Simulation summary

Compound	Space group	Case	Method	Remark	Result
the reaction Al(dmap)(CH3)2* → Al(CH3)2* + dmap* on Ni(111)	-	dmap: 1-dimethylamino-2-propoxide	harmonic transition-state theory on optB88-vdW//rev-vdW-DF2	the same calculation in rev-vdW-DF2 missed its lab check on barriers; a pose with a barely broken bond is lower; only an estimate, as no saddle converged; further bonds break past the saddle	log10 of the forward rate coefficient in s⁻¹ at 200 °C -0.7; log10 of the forward rate coefficient in s⁻¹ at 300 °C 1.6; log10 of the forward rate coefficient in s⁻¹ at 400 °C 3.2
the reaction Ru(acac)2(CO)* → Ru(acac)2* + CO* on Al/Ru-terminated RuAl(110)	-	acac: acetylacetonate	r2SCAN+rVV10//rev-vdW-DF2	the same calculation in rev-vdW-DF2 missed its lab check; the barrier may be too low, as DFT didn't follow the whole path; the slab's lower magnetic state isn't used	energy barrier for the surface reaction from the adsorbed initial state 0.82 eV
ScF₃(100) at its fivefold site	-	ligand transfer F* + AlCl(CH3)2 → CH3* + AlFCl(CH3), which hands CH3 to a top Sc atom (originally bonded to 5 F; already with 2 CH3 in place of as many F), surface unit cell of 1.62 nm²	rev-vdW-DF2//r2SCAN+rVV10	not checked against measurements; other bonds change too; the product has a lower form	net reaction energy including product desorption, relative to the separated reactants 1.45 eV; E_des(product) 1.11 eV
second transition state for cleavage of the Si-N bond in the silicon nitride cluster model Si(NH₂)₃-NH₂ by aqueous OH⁻	-	no further explicit waters, etchant at 1 mol/L, associative path; at this point: Si-N breaks and H transfer	B3LYP-D4/C-PCM	-	Si-N bond distance (bond to the leaving group) 2.488 Å; magnitude of the unstable-mode frequency 239 cm^-1
ZrAl	Cmcm	Cl at a vacancy of Al near Al on Zr's site	PBEsol + defect scattering theory	not checked against measurements; may depend on the cell's size	isotropic average of the dilute-limit defect resistivity per at.% 57.8 μΩ cm per at.%
reaction SiHCl3* → SiCl3* + H* on Si-terminated IrSi(011) (axes b < a < c) precovered with 3.8 PF3 per nm²	-	1.57 nm² surface supercell	RPBE//rev-vdW-DF2	the reactant is unbound in this method, so this means little	energy barrier for the surface reaction from the adsorbed initial state 1.38 eV
RuTi	Pm3̄m	F bound to the Ti vacancy, F coordinated by 1 Ru and 4 Ti, one Ru displaced from its own site onto the Ti sublattice, vacancy formation energy included, F supplied by HF with H₂ released, removed Ti referenced to elemental Ti	DFT (r2SCAN)	not checked against measurements	solution energy without ZPE correction 5.05 eV; solution energy E_sol including zero-point energy 4.99 eV
clean (2×2) adatom-reconstructed Si(111) surface, with rest atoms, after uptake of 19.5 F atoms/nm²	-	reaction F(g) → F(surface), surface unit cell of 1.53 nm²	HSE06//r2SCAN+rVV10	r2SCAN+rVV10 missed its lab check on metals; a rebuilt layer, which a real surface needn't reach	avg. reaction energy, zero to current coverage -5.05 eV
bare GeO₂ rutile (110)	-	etch step *GeBr3 + HBr(g) → *GeBr3-Br + H (on 1 O) (HBr splitting its H-Br bond; once the site has reacted with 3 HBr), 1.07 nm² supercell	RPBE//r2SCAN+rVV10	not checked against measurements; other bonds change too; sensitive to the slab's thickness	relative energy of the product (separated reactants = 0) -1.49 eV
amorphous InZnO_x (In/Zn = 1/3)	-	Zn atom (bonded to 4 O at 1.95 to 2.01 Å) (the higher in coupling of 2 such), melt-quench model no. 5, without defects	LAK on r2SCAN geometries	such values missed their lab check; a learned potential made the glass	QCC C_Q for Zn-67 18.0 MHz
gaseous Nb(OEt)4	-	name: tetraethoxoniobium	G0W0@ωB97X-D3(BJ)//ωB97X-D3(BJ)	not checked against measurements	BE of occupied level 13 (levels counted from the highest, degeneracies grouped) 14.5 eV; BE of occupied level 14 (levels counted from the highest, degeneracies grouped) 15.3 eV; BE of occupied level 15 (levels counted from the highest, degeneracies grouped) 15.8 eV; BE of occupied level 16 (levels counted from the highest, degeneracies grouped) 16.0 eV; BE of occupied level 17 (levels counted from the highest, degeneracies grouped) 16.1 eV; BE of occupied level 18 (levels counted from the highest, degeneracies grouped) 20.0 eV
(101) face of alpha-cristobalite SiO₂ carrying 4.9 hydroxyls per square nanometre as single silanols	-	Al atom (in C2H4Al; bonded to 2 C, and to 2 O of the surface) of the adsorbed product of the step O-AlEt2* → O-Al(CH2CH2)* + C2H6 (earlier: AlEt3 monomer binds at O-H and loses Et as C2H6), surface coverage 0.61 nm⁻²	PBEsol ΔSCF on r2SCAN+rVV10 geometries	its lab check passed, but had no case like this; its calibration, in a metal, may not carry over; the product may have lower forms	Al 2p3/2 core-level binding energy (CLBE, from the surface's pre-adsorption vacuum level, aligned to one measured peak) 79.14 eV
Ge	Fd3̄m	He interstitial at the perfect screw dislocation, Burgers vector 1/2⟨110⟩, line along ⟨110⟩, core structure: glide set, reconstructed with a double period, one defect per 16.1 Å of line	DFT (r2SCAN)	-	nearest-neighbor distance of He at the dislocation core, charge state 0 2.80 Å; Löwdin charge on He at the dislocation core in charge state 0 0.03 e; separation between the most favourable binding site and the centre of the dislocation core in charge state 0 2.1 Å; excess Voronoi volume of its most stable site in the clean dislocation core, for charge state 0 3.5 %
(CH₃)₂NNH₂* dissociation into N(CH₃)₂* and NH₂* on Cl-precovered Ir(111) (7.8 Cl/nm²)	-	1.03 nm² surface supercell	rev-vdW-DF2	this method missed its lab check on clean surfaces' barriers; the barrier may be too high, as the path starts above the reactants' lowest state; the saddle has no imaginary mode on a rigid slab; the layer rearranges into a higher form than its reference, and a lower one may exist; the search may have missed a lower arrangement of the layer; any barrier to entering the layer is left out	TS energy vs. gas-phase reactant 0.17 eV
TiSi₂O₆ (amorphous)	-	one CH4 molecule, at one cell's bottleneck, in a ring of 2 Ti, 5 Si and 7 O atoms, centred 1.8 Å from the nearest atom of the undisturbed glass, closest contact H to O 1.99 Å	r2SCAN on r2SCAN+rVV10 geometries	not checked against measurements; a learned potential made the glass; bonds of the glass change; a lower path may be missing	activation energy of permeability (peak of the lowest-barrier path across the glass, gas-phase reference) 1.73 eV; diffusion barrier (highest point on the lowest-barrier path through the glass, relative to the lowest-energy site) 1.78 eV
gaseous La(NHMe)3	-	name: tris(methylamido)lanthanum	G0W0@ωB97X-D3(BJ)//ωB97X-D3(BJ)	not checked against measurements	BE of occupied level 13 (levels counted from the highest, degeneracies grouped) 26.4 eV
a-Ga₂O₃	-	Ga atom (bonded to 4 O at 1.85 to 1.90 Å), melt-quench model no. 5, without defects	r2SCAN with semicore states	such values missed their lab check; a learned potential made the glass	⁷¹Ga C_Q -15.2 MHz
the gas-phase protolysis Pt(CH3)3Cp + CH3OH → Pt(CH3O)(CH3)3 + CpH	-	-	ωB97M-V//ωB97X-D3(BJ)	this method missed its lab check on transition metals' reaction enthalpies	ΔH_r(T = 298 K) 148.5 kJ mol⁻¹; ΔG of reaction at 100 °C and 1 bar 143.3 kJ mol⁻¹; ΔG of reaction at 200 °C and 1 bar 142.0 kJ mol⁻¹; ΔG of reaction at 300 °C and 1 bar 140.9 kJ mol⁻¹; ΔG of reaction at 400 °C and 1 bar 139.7 kJ mol⁻¹
gas-phase reaction SiHCl₃ + CH₃C(O)OH → SiCl₃OC(CH₃)(O) + H₂	-	-	transition-state theory with Eckart tunneling on PW6B95-D3(BJ)//ωB97X-D3(BJ)	the same calculation in ωB97M-V missed its lab check on rates	decadic logarithm of the reaction rate constant in cm³ per molecule per second at 100 °C in the high-pressure limit -26.2; decadic logarithm of the reaction rate constant in cm³ per molecule per second at 200 °C in the high-pressure limit -23.9; decadic logarithm of the reaction rate constant in cm³ per molecule per second at 300 °C in the high-pressure limit -22.3; decadic logarithm of the reaction rate constant in cm³ per molecule per second at 400 °C in the high-pressure limit -21.2
HfO₂	Pca2₁	carbon substitutional on oxygen (C_O), O site with 4 Hf ligands, mean bond length 2.18 Å, net spin moment 1 μB when the charge is +3 and 0 μB when it is +2	HSE06 + one-dimensional multiphonon theory	it has rearranged away from the named sites; such values missed their lab check badly, and real capture can be far faster	direct multiphonon hole capture cross-section at 300 K, charge state +2 1.6e-24 cm²; direct multiphonon hole capture cross-section at 450 K, charge state +2 8.6e-23 cm²; hole capture coefficient C_p at 300 K by direct multiphonon capture, initial charge state +2 9.8e-18 cm³/s
zinc blende GaP	F4̄3m	silicon substitutional on phosphorus (Si_P), charge 0, spin 1/2, about Cs symmetry, nucleus: P with 4 Ga at 2.36 to 2.39 Å, 3.82 Å from the atom with the most spin, mean of 2 alike	hybrid DFT (HSE06)	probably depends on the cell's size; sensitive to the k-mesh; the isotropic part lacks core polarization	A_iso(³¹P) 25.6 MHz; anisotropic part of the ³¹P hyperfine tensor, (A∥ − a_iso)/2 21.5 MHz
a-Si₂N₂O with coverages of 1.7 nm⁻² for NH₂, 3.4 nm⁻² for OH and 3.4 nm⁻² for NH	-	etch step (*NH)(*O)Si(OH)2 + H2O(g) → (*O)Si(OH)3 + *NH2 (H2O breaking the Si-N back bond, with a neighbouring group of the surface as the proton's relay; once the site has reacted with 1 H2O), Si site with initial Si-O bond lengths of 1.62, 1.63 and 1.66 Å and Si-N of 1.71 Å, cleavage of the 1.71 Å bond, 1.18 nm² surface cell	transition-state theory on rev-vdW-DF2//r2SCAN+rVV10	r2SCAN+rVV10 missed its lab check on barriers; its edge-sharing tetrahedra may be unusually reactive; one patch of a glass that a learned potential made; one site of one small amorphous model; the surface is metastable, as it has a lower form	log10(r/s⁻¹) for barrier crossing per vacant site from the gas at 1 Torr and 250 °C -12.4; log10(r/s⁻¹) for barrier crossing per vacant site from the gas at 1 Torr and 600 °C -6.6; log10 of the rate constant in s⁻¹ for reaction from the adsorbed state at 25 °C -23.9; log10 of the rate constant in s⁻¹ for reaction from the adsorbed state at 250 °C -8.5; log10 of the rate constant in s⁻¹ for reaction from the adsorbed state at 600 °C -0.3
Zn_3 supported on hydroxylated α-Al₂O₃ (0001) with 15.3 bridging OH/nm²	-	most stable configuration found, no reaction with the surface	r2SCAN+rVV10	this method missed its lab check; the flat form isn't level	average adatom–adatom binding energy per atom of the cluster, isolated-adatom reference (positive = attractive) 0.16 eV; energy to remove one atom from the cluster as an isolated adatom 0.46 eV; ΔE per atom relative to bulk metal 1.26 eV; E_b = (E_slab + n E_atom − E_cluster/slab)/n 0.43 eV
amorphous InGaO_x (In/Ga = 2/1)	-	O atom (bonded to 3 In; 3.24 Å from the defect) at an O vacancy holding two H (charge 0; as two H on metals; the missing O was bonded to 1 In and 2 Ga; nearest metals Ga at 2.0 Å, Ga at 2.1 Å, In at 2.4 Å, In at 2.9 Å and Ga at 3.6 Å)	DFT (r2SCAN)	such values missed their lab check; a learned potential made the glass	electric quadrupole coupling constant C_Q of the O-17 nucleus 3.98 MHz; EFG tensor asymmetry 0.42
bromellite (BeO)	-	boron-vacancy pair (B_Be–Va_Be), energetically preferred configuration in each charge state	DD-r2SCAN	not checked against measurements	P_min (q = 0), lowest principal value of the elastic dipole tensor P_ij (P > 0 for expansion) -3.5 eV; P_2 (q = 0), elastic dipole tensor eigenvalue with P_1 ≤ P_2 ≤ P_3 (positive for expansion) 1.5 eV; maximum eigenvalue of the elastic dipole tensor P_ij for q = 0 (positive = expansive) 1.9 eV
cubic InP	F4̄3m	oxygen-oxygen pair (O_P–O_P), charge 0, C2v symmetry, atom: the other of the defect's two O, with 3 In as neighbours	DFT (r2SCAN)	-	Einstein wavenumber ν̃_E in the stiffest direction with the remaining atoms held fixed 384 cm^-1; ν̃_E (intermediate-stiffness axis, all other atoms fixed) 353 cm^-1; single-atom vibrational frequency in the softest direction with all other atoms frozen 184 cm^-1
I loss from SiI₂CH₃* to give SiICH₃* and I* on Si-terminated C49-TiSi₂(021) (a axis shortest, b axis longest)	-	-	RPBE//rev-vdW-DF2	the surface itself rearranges	energy barrier for the surface reaction from the adsorbed initial state 0.54 eV
Sc- and V-codoped o-Hf₀.₅Zr₀.₅O₂ (Pca2₁), Sc at 9.38% and V at 9.38% of the cation sublattice	-	unstressed, disorder represented by a single Hf₁₃Zr₁₃Sc₃V₃O₆₄ quasirandom cell	r2SCAN+rVV10	-	ε_r^S (static, mean) 32.0; static dielectric constant for E ∥ a (long axis), clamped cell 28.4; low-frequency dielectric constant along [010], clamped cell 33.5; ε_cc(0) at fixed strain, c being the polar axis 34.2
elementary step MoF₆* → MoF₅* + F* on tetragonal MoSi₂(112) (Si termination) with CH₃ pre-adsorbed at 6.5 per nm²	-	1.24 nm² surface supercell	r2SCAN+rVV10//rev-vdW-DF2	the same calculation in rev-vdW-DF2 missed its lab check on clean surfaces' barriers; the layer has a lower arrangement that the search missed; the saddle has no imaginary mode on a rigid slab; the surface itself rearranges; the layer rearranges into a higher form than its reference, and a lower one may exist; may include a further rebuilding of the surface; any barrier to entering the layer is left out; the saddle is mainly another motion than the bond's breaking	TS energy vs. gas-phase reactant -0.92 eV
amorphous In-Ga-Zn oxide (In:Ga:Zn = 3:2:1)	-	Ga atom (bonded to 5 O; 2.49 Å from the defect) at interstitial H (charge -1; as a hydroxyl; nearest metals Ga at 2.5 Å, In at 2.7 Å, In at 2.9 Å, In at 2.9 Å and In at 3.0 Å)	LAK on r2SCAN geometries	such values missed their lab check; a learned potential made the glass; it may ionize in a larger cell; metals trap two of the electrons, and in HSE06 such forms are almost never as stable as charge +1; includes a lasting rearrangement of the glass	⁷¹Ga C_Q -13.1 MHz
amorphous InGaO_x (In/Ga = 1/1)	-	Ga atom (bonded to 6 O; 3.62 Å from the defect) at interstitial H (charge -1; as H on metal; nearest metals In at 1.8 Å, In at 2.1 Å, Ga at 2.7 Å, In at 3.2 Å and Ga at 3.4 Å)	HSE06 on r2SCAN geometries	such values missed their lab check; a learned potential made the glass; usually not the lowest form at this charge; includes a lasting rearrangement of the glass	⁷¹Ga C_Q -13.7 MHz
unsupported 6-cation-layer (100) slab cleaved from ferroelectric o-Hf₀.₅Zr₀.₅O₂ (Pca21)	-	P along c, Hf/Zr alternating planes, 1×2, bare, 1×Zn_Hf and 1×V_O per 51 Å² cell, dopants in cation layer 2 from the undoped film's lower-vacuum-level face	r2SCAN+rVV10	not checked against measurements	E_sol relative to wurtzite ZnO (taken up) and monoclinic HfO₂ (given off) 1.069 eV per Zn; change with doping in E_vac(high) − E_vac(low), with high and low denoting the faces as ranked before doping -0.40 eV